DFT results

crystal  space group  method  remark  largest spin moment on one atom [μB]  experiment
Mn  Im-3m, cubic  r²SCAN  not the ground state  1.125  Mn (γ): ordered moment = 2.4 μB (for Mn, antiferromagnetic)